First-principles data

Hg3SbAs (Cmme), at 1.5 GPa | LAK | density of states within about 0.2 eV of the Fermi level: 0.333 states/eV per atom
δ-hafnium mononitride | r²SCAN+rVV10 | density of states within about 0.2 eV of the Fermi level: 0.294 states/eV per atom | mean Fermi velocity: 11.16 10⁵ m/s
ZrTiC2 (P-6m2) | LDA | density of states within about 0.2 eV of the Fermi level: 0.138 states/eV per atom
Ta2Nb2Si3Ge (Pm), +0.75% biaxial strain in the (001) plane | PBEsol+SOC | density of states within about 0.2 eV of the Fermi level: 0.419 states/eV per atom
MoZrS4, ultrathin sheet | PBE | density of states within about 0.2 eV of the Fermi level: 0.570 states/eV per atom
TiVGe2Si2 (F222) | r²SCAN+rVV10 | density of states within about 0.2 eV of the Fermi level: 0.321 states/eV per atom
LiAgSn2 (P-3m1), at the lattice parameters of LiCuSn2 | PBE | density of states within about 0.2 eV of the Fermi level: 0.398 states/eV per atom | mean Fermi velocity: 10.05 10⁵ m/s
HgBiS2 (P3m1) | r2SCAN | density of states within about 0.2 eV of the Fermi level: 0.529 states/eV per atom | mean Fermi velocity: 3.217 10⁵ m/s
NbMoN2 (P63/mmc), (0001) biaxial strain, ε = +3% | PBE | density of states within about 0.2 eV of the Fermi level: 0.378 states/eV per atom | energy relative to the unstrained cell: 37.06 meV/atom | mean in-plane stress, positive in tension: 17.59 GPa
Ta2NbCN2 (Pm), +2.25% [010] uniaxial strain | PBE | density of states within about 0.2 eV of the Fermi level: 0.232 states/eV per atom | energy relative to the unstrained cell: 10.48 meV/atom | uniaxial stress, positive in tension: 12.45 GPa
CaNi2P2 (I4/mmm) | PBE | density of states within about 0.2 eV of the Fermi level: 0.430 states/eV per atom
ZrTiGe2Si2 (C2) | LDA (VWN) | density of states within about 0.2 eV of the Fermi level: 0.365 states/eV per atom
MnPt2Al (Fm-3m) | PBE | density of states within about 0.2 eV of the Fermi level: 0.498 states/eV per atom | mean Fermi velocity: 6.486 10⁵ m/s | spin polarisation near the Fermi level: -17.76 % | largest spin moment on one atom: 3.764 μB
Co2PtCu4 (R3m) | LDA (VWN) | density of states within about 0.2 eV of the Fermi level: 0.804 states/eV per atom | spin polarisation near the Fermi level: -57.43 % | largest spin moment on one atom: 1.669 μB
La2WMoN6 (Pmm2), +2.4% uniaxial strain along [010] | RPBE | density of states within about 0.2 eV of the Fermi level: 0.090 states/eV per atom
TaSi4C3Ge2 (P3m1) | LDA | density of states within about 0.2 eV of the Fermi level: 0.299 states/eV per atom
Ge2TiSbTe5 (P3m1) | rev-vdW-DF2 (remark: doubtful) | density of states within about 0.2 eV of the Fermi level: 0.378 states/eV per atom | spin polarisation near the Fermi level: 77.89 %
La3ScN (Pm-3m) | PBEsol | density of states within about 0.2 eV of the Fermi level: 1.106 states/eV per atom
Ti2TaAl5 (Pmm2) | PBEsol | density of states within about 0.2 eV of the Fermi level: 0.474 states/eV per atom
simple cubic antimony | SCAN (remark: doubtful) | density of states within about 0.2 eV of the Fermi level: 0.487 states/eV per atom
ZnRuPBi (R3m) | r2SCAN | density of states within about 0.2 eV of the Fermi level: 0.493 states/eV per atom | mean Fermi velocity: 6.256 10⁵ m/s
V2W3C2N3 (Pm), at the lattice parameters of Nb2W3C2N3 | optB86b-vdW | density of states within about 0.2 eV of the Fermi level: 0.222 states/eV per atom
NbZr2S6 (P-3m1), at 3 GPa | rev-vdW-DF2 | density of states within about 0.2 eV of the Fermi level: 0.327 states/eV per atom
NdZn2Si2 (I4/mmm), at 4 GPa | LDA | density of states within about 0.2 eV of the Fermi level: 2.529 states/eV per atom | spin polarisation near the Fermi level: 82.26 % | largest spin moment on one atom: 3.264 μB